Compound; Space group; Case; Theory; Remark; Result
a-InGaZnO (In:Ga:Zn = 1:4:1); -; "Ga atom (bonded to 4 O; 2.62 Å from the defect) at an O vacancy (charge +2; the missing O was bonded to 1 In and 2 Ga; nearest metals Ga at 2.6 Å, In at 2.7 Å, Ga at 3.1 Å, Ga at 3.3 Å and Zn at 3.4 Å)"; LAK on r2SCAN geometries; "such values missed their lab check; a learned potential made the glass; includes a lasting rearrangement of the glass"; quadrupole coupling C_Q of ⁷¹Ga 18.0 MHz
amorphous In-Ga-O with In:Ga = 1:1; -; "In atom (bonded to 4 O and 1 H; to 5 O without the defect; 1.94 Å from the defect) at an O vacancy holding one H (charge +1; as H on metal; the missing O was bonded to 2 In and 1 Ga; nearest metals Ga at 1.7 Å, In at 2.1 Å, In at 2.8 Å, Ga at 3.1 Å and Ga at 3.2 Å)"; DFT-r2SCAN; "such values missed their lab check, which had only other elements; a learned potential made the glass"; "quadrupole coupling C_Q of ¹¹⁵In 176 MHz; field-gradient asymmetry η 0.35"
a-InGaZnO (In:Ga:Zn = 3:2:1); -; "Ga atom (neighbours O at 1.82, 1.85, 1.85 and 1.86 Å; nearest metal Ga at 2.90 Å; 2.41 Å from the defect) at interstitial H (charge +1; as a hydroxyl; nearest metals Ga at 2.4 Å, Zn at 2.5 Å, Ga at 3.1 Å, In at 3.2 Å and Zn at 3.7 Å)"; HSE06 on r2SCAN geometries; "such values missed their lab check; a learned potential made the glass"; "quadrupole coupling C_Q of ⁷¹Ga 18.9 MHz; field-gradient asymmetry η 0.41"
reactant complex of the gas-phase reaction Zr(N(CH3)2)4 + cyclo[NHSiH2NHSiH2] → Zr(NHSiH2NHSiH2N(CH3)2)(N(CH3)2)3; -; "singlet; second reactant: a molecular model of a silazane ring of two Si; surface modeled: silicon nitride"; ωB97X-D3(BJ); -; "Zr-Si distance (additional bond between the two reactants) 2.79 Å; Zr-Si Mayer bond order (additional bond between the two reactants) 0.31; Zr-H distance (shorter additional bond between the two reactants) 2.03 Å; Zr-H Mayer bond order (shorter additional bond between the two reactants) 0.35; Zr-H distance (longer additional bond between the two reactants) 2.35 Å; Zr-H Mayer bond order (longer additional bond between the two reactants) 0.18"
elementary step SiClOCH(CH2N(CH3)2)(CH3)* → dmap* + SiCl* on NiSi(111) with Ni/Si termination; -; dmap: 1-dimethylamino-2-propoxide; RPBE//rev-vdW-DF2; not checked against measurements; reaction energy (each species adsorbed separately) -0.61 eV
otherwise Cl-covered Si(001)-2×1; -; reaction GeH3Cl(g) → GeH3* + Cl* (dissociative adsorption) at the two atoms of one dimer (bare Si and bare Si), 2.36 nm² cell; transition-state theory on HSE06-D3(BJ)//r2SCAN+rVV10 with a ωB97M-V cluster correction; r2SCAN+rVV10 missed its lab check on barriers; "log10 of the rate constant of crossing the barrier in s⁻¹ (from the adsorbed state, 400 °C) 10.7; log10 of the rate constant of crossing the barrier in s⁻¹ (from the adsorbed state, 600 °C) 11.1; log10 of the rate constant of crossing the barrier in s⁻¹ (from the adsorbed state, 800 °C) 11.4; log10 of the rate constant of crossing the barrier in s⁻¹ (from the adsorbed state, 1000 °C) 11.6"
O-precovered Ru(10-15) (8.9 O per nm²) with adsorbed O2; -; in-plane cell area 1.35 nm²; optB88-vdW//rev-vdW-DF2; "the same calculation in rev-vdW-DF2 missed its lab check on clean surfaces; the layer rearranges into a higher form than its reference, and a lower one may exist; an adsorbed state may be short-lived; it may split as it lands; the search may have missed a lower arrangement of the layer"; change in adsorption energy from the clean surface (positive if weaker) 1.14 eV
amorphous HfO2 with 6.7 OH per nm²; -; "reaction O-H* + HfCp(NMe2)3 → O-Hf(C5H5)(NMe2)2* + HNMe2 (HfCp(NMe2)3 = (cyclopentadienyl)tris(dimethylamido)hafnium) at a full inhibitor layer of butanoic acid (bound by nPrCOOH + OH* → C4H7O2* + H2O; 5.0 per nm²), less one molecule per cell,, 1.19 nm² cell, gas at 10 Pa"; transition-state theory on HSE06-D3(BJ)//r2SCAN+rVV10; "not checked against measurements; a surface atom is drawn up, over an unknown barrier; an unconfirmed saddle; one patch of a glass that a learned potential made; with estimated vibrations"; "Arrhenius activation energy of the reaction from the adsorbed state (250 °C) 1.93 eV; log10 of the rate constant of the reaction from the adsorbed state in s⁻¹ (250 °C) -8.0; log10 of the reverse rate constant in s⁻¹ (250 °C) 8.0; log10 of the reaction probability per collision (250 °C) -18.8"
gaseous SiCl4(CO); -; -; PBE0-D3(BJ); -; "Si-Cl distance (centre to ligand) 2.019 Å; Si-C distance (centre to ligand) 3.889 Å; intrinsic atomic orbital charge on the central Si 1.13 e; Bader charge on the central Si 2.96 e"
gallium monoarsenide (GaAs); F-43m, #216; S_As at the Ga core of the 90° Shockley partial dislocation, Burgers vector 1/6⟨112⟩, line along ⟨110⟩, glide plane (111), core structure: glide set, with the double-period reconstruction, one defect per 16.0 Å of line; HSE06 on r2SCAN geometries; "the same calculation in r2SCAN missed its lab check in Si; includes the potential of a charged line, which depends on the cell"; binding energy to the dislocation (positive if they attract, charge +1) 0.61 eV
gaseous SnCl2(OMe2)⁺; -; doublet, cation of: dichloro(dimethyl ether)tin; ωB97X-D3(BJ); -; "Hirshfeld charge on the Sn atom 0.71 e; Hirshfeld charge on each Cl atom -0.05 e; Hirshfeld charge on the dimethyl ether ligand 0.40 e; Hirshfeld spin population on the Sn atom 0.57; Hirshfeld spin population on each Cl atom 0.18; Hirshfeld spin population on the dimethyl ether ligand 0.07"
gaseous CoCp(C2Me2)(CO); -; C2Me2: 2-butyne; ωB97M-V//PBE0-D3(BJ); -; ground-state spin multiplicity 1
Ni substituting for Al at the Σ3 (112)[1-10] symmetric tilt grain boundary in CsCl-type RuAl; -; 4.59 solute atoms per nm²; PBEsol + Landauer transport; "the same calculation in r2SCAN missed its lab check on pure metals' clean boundaries; a lower, rearranged form isn't counted; the solute changed the boundary's structure; may not be converged"; "specific resistance added to the clean boundary's 0.565 fΩ m²; specific resistance 1.19 fΩ m²; mean electron reflection probability 61.9 %; Landauer conductance per area 0.5215 ×10¹⁵ S/m²"
the gas-phase dissociative ionization e⁻ + InMe2(CH2tBu) → InMe(CH2tBu) + CH3⁺ + 2 e⁻; -; -; B2GP-PLYP-D3(BJ)//ωB97X-D3(BJ); not checked against measurements; thermochemical threshold energy at 0 K 12.41 eV
Al substituting for Cu at the coincidence interface of Al-terminated θ-CuAl2(001) with O-terminated α-quartz SiO2(0001); -; antisite areal density 1/1.08 nm⁻², 3:5 coincidence-site supercell, twisted by 15°, with 3.5% and -0.4% strain on SiO2; DFT-PBEsol; "not checked against measurements; an idealized interface, with no sites tried inside the SiO2; the partner has distorted"; segregation energy from a substitutional site in bulk CuAl2 (negative if bound) (most stable site) -0.24 eV
CaPdSn2; Cmcm, #63; at the r2SCAN equilibrium geometry, lattice constants ordered a < c < b; r2SCAN + Boltzmann transport with a constant mean free path; "this method missed its lab check; a component's sign depends on the scattering that is assumed; the bands' parts of the mean Hall coefficient nearly cancel, so unequal scattering could change even its sign"; "ordinary weak-field Hall coefficient at 295 K (negative if electron-like) (field along a) -2.04 ×10⁻¹⁰ m³/C; ordinary weak-field Hall coefficient at 295 K (negative if electron-like) (field along b) 3.95 ×10⁻¹⁰ m³/C; ordinary weak-field Hall coefficient at 295 K (negative if electron-like) (field along c) 2.89 ×10⁻¹⁰ m³/C; ordinary weak-field Hall coefficient at 295 K (negative if electron-like) (averaged over directions) 1.60 ×10⁻¹⁰ m³/C"